Computed values

When the (101̄0) facet of hexagonal MgNi (P6₃/mmc) (4.3 Å thick layer) is calculated with LDA, the density of states within about 0.2 eV of the Fermi energy is 0.791 states/eV per atom.

When the point defect Sb_Ge in monoclinic GeIn₂Na₂Se₆ (Cc) (sublattice concentration 1/4) is calculated with r2SCAN (remark: doubtful: it includes the strain energy of another functional's geometry), the energy of substitution is 1.5 eV.

We ran r2SCAN+SOC on the (100) facet of tetragonal Ge₂Pd₇Sn (I4/mmm) (8.0 Å thick layer) and found that its vacuum work function is 4.6 eV.

We ran AM05 on the (110) facet of tetragonal La₂Sr (I4/mmm) (10.6 Å thick layer) and found that its vacuum work function is 1.5 eV.